Formula; Case; Theory; Remark; Bulk-referenced ionization potential (average of the two surfaces) [eV]
a free-standing (100) film of 8 cation layers cut from non-polar orthorhombic (Pbcn) Hf0.5Zr0.5O2; indexed on a 4.9 × 5.7 × 5.2 Å cell, Hf and Zr in alternate planes, bare; r2SCAN+rVV10; "the same calculation in HSE06 missed its lab check; the k-mesh can miss a band edge"; 7.92
a free-standing (100) film of 7 cation layers cut from polar orthorhombic (Pmn21) HfO2; indexed on a 3.4 × 5.1 × 3.8 Å cell, bare; one-shot HSE06 on r2SCAN+rVV10 orbitals and geometries; "this method missed its lab check; it may have no barrier to the lower form; only metastable; the k-mesh can miss a band edge"; 6.47
a free-standing (111) film of 8 cation layers cut from monoclinic (P21/c) ZrO2; in-plane lattice relaxed, with areas as cut, bare; one-shot HSE06 on r2SCAN+rVV10 orbitals and geometries; "this method missed its lab check; the k-mesh can miss a band edge"; 7.95